Calculations on the (001) surface plane of Ti-Co-Cu compound Ti6CoCu5 (C2/m) (d_slab = 18.9 Å) with DFT-PBEsol yield a magnetic moment of 0.17 μB per atom.
With DFT (LDA), we obtain for BiTeS2O (P4/nmm) a near-Fermi-level density of states (DOS, window half-width ≈ 0.4 eV) of 0.191 states/eV per atom.
In the lab, Cu2ZnSnSe4 (kesterite, I-4) shows a band gap of 1.05 eV (direct, at zone centre, diffuse reflectance and transmission). Calculations on Cu2ZnSnSe4 (I-42m) with M06-SX (remark: doubtful) yield a calculated widest band gap in the vicinity of the Fermi level of 0.902 eV.
With DFT-r2SCAN, we obtain for the (100) surface plane of Hf2TaSi2 (hafnium tantalum silicide) (P4/mbm) (d_slab = 16.9 Å) a work function Φ of 3.98 eV.
With vdW-DF3-opt2, we obtain for a neutral scandium-site vacancy (site 4 of 6) in Sc6InAlN8 (scandium indium aluminum nitride) (Cm) (32-atom supercell, referenced to the pure elements) (remark: doubtful: it includes the strain energy of another functional's geometry) a formation energy of 9.25 eV.
With DFT-HSE06, we obtain for the Co-Al compound Co2Al3 (P-3m1) a near-Fermi-level density of states (DOS, window half-width ≈ 0.4 eV) of 0.512 states/eV per atom.
With mTASK, we obtain for a (100)-cut slab of Sc-Au-Ag compound ScAuAg (roughly 9 angstroms thick) a near-Fermi-level density of states (DOS, window half-width ≈ 0.2 eV) of 0.451 states/eV per atom.
Calculations on a hydrogen substitutional on oxygen in spinel Ni2GeO4 (sublattice concentration 1/16) with r2SCAN+rVV10 yield an energy of substitution of 3.96 eV.